{"formula": "cubic GePdTe", "sg": "P213", "case": "neutral palladium on the germanium site (PdGe), 24-atom cell", "xc": "r2SCAN", "mean outward shift of the defect site's first shell of neighbours [Å]": 0.012, "largest shift of a host atom [Å]": 0.326}
{"formula": "tetragonal GaNbO4", "sg": "I41md", "case": "neutral gallium vacancy defect (VGa), 36-atom cell", "xc": "optPBE-vdW", "net spin moment of the cell [μB]": 2.982, "largest spin moment on one atom [μB]": 0.580}
{"formula": "tetragonal CoCrMn2", "sg": "P4/mmm", "xc": "r2SCAN", "remark": "doubtful", "density of states within about 0.2 eV of the Fermi level [states/eV per atom]": 0.178, "mean Fermi velocity [10⁵ m/s]": 3.229, "spin polarisation near the Fermi level [%]": 55.09, "largest spin moment on one atom [μB]": 2.983}
{"formula": "tetragonal Mg4SrY3", "sg": "P4/mmm", "case": "substitutional cadmium on the magnesium site (CdMg), 1 in 16", "xc": "WC", "remark": "doubtful: it includes the strain energy of another functional's geometry", "substitution energy [eV]": -0.58}